Within rev-vdW-DF2, the reaction cyclo[C(CH2CH3)(SiCl2)CHCHCHCH]* → cyclo[C(CH2CH3)(SiCl)CHCHCHCH]* + Cl* on Ni/Si-terminated NiSi(010) (axes b < a < c) (remark: this method missed its lab check; the saddle has no imaginary mode on a rigid slab) is found to have an activation energy (Ea) relative to the adsorbed reactant state of 0.31 eV. Within optB88-vdW//rev-vdW-DF2, Rh(cyclo-CCHCHCHCH)* → Rh* + cyclo-CCHCHCHCH* on Rh(100) (remark: the same calculation in rev-vdW-DF2 missed its lab check; an adsorbate's ring lies on the surface, and has nearly left its metal; the saddle has no imaginary mode on a rigid slab) is found to have an activation energy (Ea) relative to the adsorbed reactant state of 0.50 eV.